| compound | symmetry | case | functional | remark | result |
|---|---|---|---|---|---|
| transfer of one chlorine atom from CoCl2* to the surface, leaving CoCl*, on H-modified CoAl(110) (Al/Co-terminated, 6.6 preadsorbed H/nm²) | - | in-plane cell area 0.91 nm² | harmonic transition-state theory on RPBE//rev-vdW-DF2 | the saddle is mainly another motion than the bond's breaking | log₁₀ of the forward rate constant k_f (s⁻¹) at 200 °C 13.0; log₁₀ of the forward rate constant k_f (s⁻¹) at 300 °C 13.1; log₁₀ of the forward rate constant k_f (s⁻¹) at 400 °C 13.1; log10(k_rev/s⁻¹) at 300 °C, per site at unit coverages 7.3; log10 of the reactive sticking probability at 300 °C, assuming no blocking by the layer 0.0 |
| a free-standing (111) film of 6 cation layers cut from polar orthorhombic (Pca21) HfO2 | - | polar axis c, with 1 × (OH⁻ added on the positive face and H⁺ added on the negative face), doped with 1 Ti for Hf per 45 Å² cell, dopants in the outermost cation layer at the polarization's negative face | one-shot HSE06 on r2SCAN+rVV10 orbitals and geometries | not checked against measurements | E_sol vs. TiO2 (rutile, consumed) and HfO2 (monoclinic, released) 0.177 eV per Ti |
| initially bare rutile SnO2(110), after replacing 4.7 O per nm² by S | - | reaction O(surface) + 1/2 S2(g) → S(surface) + 1/2 O2(g), surface area of 1.29 nm² per cell | rev-vdW-DF2//r2SCAN+rVV10 | not checked against measurements; sensitive to the slab's thickness | cumulative average reaction energy up to this coverage, starting from zero 1.09 eV |
| amorphous In-Ga-Zn oxide (In:Ga:Zn = 5:1:6) | - | O atom (bonded to 3 In and 1 Ga; 2.61 Å from the defect) at an O vacancy holding one H (charge -1; as H on metal; the missing O was bonded to 2 In and 1 Ga; nearest metals Ga at 1.6 Å, In at 1.7 Å, In at 2.4 Å, Zn at 3.3 Å and Zn at 3.7 Å) | r2SCAN | such values missed their lab check; a learned potential made the glass; it may ionize in a larger cell; metals trap two of the electrons, and in HSE06 such forms are almost never as stable as charge +1 | ¹⁷O quadrupolar coupling constant C_Q -3.53 MHz; η (EFG) 0.78 |
| wet-chemical step in which aqueous OH⁻ breaks the Si-Br bond on post-halogen-etch silicon (modeled as the cluster Si(SiH3)3-Br) | - | 1 further explicit water, etchant at 1 mol/L, direct path with no adduct | r2SCAN-D4/SMD//B3LYP-D4 | this method missed its lab check; with so few waters the separated reactants lie too high, so the etchant seems too reactive | free energy of the pre-reaction complex with respect to the isolated reactants at 25 °C 29.2 kJ/mol; Gibbs free energy change from the separated reactants to the product complex at 25 °C -115.7 kJ/mol |
| rock-salt MgO with 2 Al for Mg and 2 N for O in 16 formula units | - | lowest arrangement found, stress-free, space group Fmmm | r2SCAN+rVV10 | not checked against measurements | ECN of Al 5.8; largest aluminum shift from the ideal position 0.11 Å; largest nitrogen shift from the ideal position 0.10 Å; largest oxygen shift from the ideal position 0.09 Å |
| Al(C2H5)3Cl adsorbed on Al-terminated Ni2Al3(10-11) | - | - | optB88-vdW//rev-vdW-DF2 | the same calculation in rev-vdW-DF2 missed its lab check | reaction energy to form it from solid aluminum and gaseous CH4, HCl and H2 0.70 eV |
| AlIr | Pm-3m | Ta diffusing by the vacancy mechanism, substitutional on the Al site, paired with V_Al | optB86b-vdW on r2SCAN geometries | the same calculation in r2SCAN missed its lab check; may not be converged with the cell's size | Q at fixed vacancy concentration 3.42 eV |